DFT results

trigonal PdNi (P-3m1, No. 164) by PBE → mean density of states in a window of roughly ±0.2 eV centred on E<sub>F</sub> 1.928 states/eV per atom, ⟨v<sub>F</sub>⟩ 2.067 10⁵ m/s, spin polarisation near the Fermi level -74.54 %, max. atomic spin moment m<sub>s</sub> 0.821 Bohr magnetons
monoclinic Mn<sub>3</sub>Sn<sub>2</sub>O<sub>9</sub> (Cc, No. 9) by PBE+U → lattice constant a 7.036 Å, b lattice parameter 18.73 Å, cell parameter along the c axis 6.813 Å, β (conventional cell) 121.0 deg
monoclinic Pb<sub>3</sub>Zr<sub>2</sub>TiO<sub>9</sub> (Pm, No. 6) by PBE (remark: doubtful) → m<sub>e</sub>* 0.56 m_0
monoclinic In<sub>4</sub>Ga<sub>2</sub>P<sub>3</sub>Sb<sub>3</sub> (Cm, No. 8) by MACE-MPA-0+D3(BJ) (machine-learned potential) (remark: without LO-TO splitting) → highest Γ-point phonon frequency 331 cm^-1